crystal & system & theory & remark & change in adsorption energy from the clean surface (positive if weaker) [eV] \\
\hline
H2 adsorbed on F-precovered Mo(110) with 7.1 F atoms per nm² & lateral cell area: 1.12 nm² & RPBE//rev-vdW-DF2 & the same calculation in rev-vdW-DF2 missed its lab check on clean surfaces; the layer rearranges into a higher form than its reference, and a lower one may exist; it may split as it lands & 0.35 \\